Simulation summary

At the r²SCAN level, ZnTiNb2O8 in P2 shows a shear modulus μ of 67 GPa and a Young's modulus of 180 GPa. According to Boltzmann equation in r2SCAN, BeZnSi2P4 in No. 82 has a ratio of coherence conductivity κc to total lattice thermal conductivity κL at 300 K (BTE with the r2SCAN functional) of 0.17 %, a ratio of κL in the most conductive direction to that in the least conductive at 300 K (Boltzmann transport, r²SCAN) of 1.08, a lattice thermal conductivity along the least conductive direction at 300 K (BTE, r2SCAN) of 37.61 W/(m·K), a mean fractional phonon linewidth at T = 300 K from r²SCAN Boltzmann transport calculations of 0.37 % and an avg. lattice thermal conductivity (LTC) at 300 K with the r2SCAN meta-GGA of 39.6 W/(m·K). According to r²SCAN, a (111)-oriented NiPdSi2 surface in No. 26 (no spin) has an E_surf of 1.52 J m⁻². According to DD-RSH-CAM with spin-orbit coupling, YSnF7 in No. 4 has a calculated bandgap of 12.14 eV.